Calculated properties

Task: estimate the SCAN+rVV10 result for the (110) surface of CuGe3As4 in Pmn21 (10.4 Å film) (remark: doubtful: it includes the strain energy of another functional's geometry).
Answer: surface energy per unit area 0.60 J m⁻²

Task: estimate the HSE06 result for a (110) slab of ordered Sn0.75Ge0.25Se in P2/c, monoclinic (d_slab = 10.5 Å) (remark: doubtful: it includes the strain energy of another functional's geometry).
Answer: surface energy per unit area 0.07 J m⁻²

Q: What does PBEsol give for a (010) slab of laurionite-type BaHOCl (d_slab = 9.5 Å)?
A: The surface energy per unit area is 0.26 J m⁻².

Q: What does PBEsol+D3(BJ) give for the (11-20) surface of InAl4P4As in R3m (5.9 Å film) (remark: doubtful: it includes the strain energy of another functional's geometry)?
A: The surface energy per unit area is 1.20 J m⁻².